BaLaAl [Cmcm], (010) surface
functional: DFT-PBE
workfunction: 2.26 eV

Ba₂Rh [Fm3̄m]
functional: DFT-PBE
net magnetization: 0.00 μ_B/atom

scheelite-type ZrSiO₄
functional: DFT (r2SCAN)
formation enthalpy: -3.36 eV/atom
experimental value: ZrSiO4 (phase not stated): formation enthalpy -2036 kJ/mol, or -3.517 eV/atom (298 K)

WB₂P₄ [P6₃mc]
functional: DFT (r2SCAN)
density ρ: 5.72 g/cm3
E_compound − E_competing phases: 25 meV/atom
cohesive energy: 5.27 eV/atom
DOS at the Fermi level: 0.03 per eV per atom

Ba₂NiSn₃(001) surface [Pmmn], spin-restricted
functional: DFT-PBE
surface formation energy: 0.23 J/m^2

Hf₂Ge₃Te [Cmcm]
functional: DFT (r2SCAN)
formation enthalpy: -0.62 eV/atom

tetragonal BaNi2As2 [I4/mmm], (101) surface, no spin
functional: DFT (r2SCAN)
workfunction: 4.14 eV

Cu₃Zn₂S₄ [Pm]
functional: DFT (r2SCAN)
net magnetization: 0.00 μ_B/atom